Simulation summary

formula; space group; case; functional; elastic strain energy [meV/atom]; average in-plane stress (σ_xx + σ_yy)/2 (tensile > 0) [GPa]
Al2GaAsSb2; No. 156; (0001) plane strained biaxially by -2.25%, remaining dimensions unchanged; r²SCAN; 14.26; -3.792
WGeSi; No. 63; +1% equibiaxial strain in (010); LAK; 4.144; 4.615